Calculated properties

Q: What does GGA-PBEsol give for Sn2Ge3Si3 [Cm]?
A: The G_H is 42.58 GPa, the Hill-averaged Young's modulus is 105.4 GPa, the Γ-point frequency of the computational cell's topmost phonon branch is 385.7 1/cm, the ΔE_mix vs. Cm Ge5Si3 and Cm Sn5Si3 is 13.46 meV per atom, the VRH Poisson's ratio is 0.237 and the Vickers hardness H_V from an empirical formula is 6.430 GPa.

Task: estimate the r²SCAN result for Cu2ZnSiS2Te2 [C2] (+1.5% biaxial strain in the (001) plane).
Answer: V/N 22.2 Å³ per atom

Q: What does PET-MAD-S 1.6 (machine-learned potential) give for ordered Ga0.25Al0.75N [R3m]?
A: The isotropic average of the lattice thermal conductivity tensor at 300 K is 129.1 W/m-K, the 300 K lattice thermal conductivity (LTC) transverse to the c axis is 164.1 W/m-K, the c-axis component of the lattice thermal conductivity tensor at 300 K is 58.95 W/m-K and the orientation-averaged phonon thermal conductivity at 300 K for isotopically pure material is 134.8 W/m-K.

Task: estimate the MACE-MPA-0 (machine-learned potential) result for MnRuBi4 [P2/m] (remark: not the ground state).
Answer: bulk modulus 58 GPa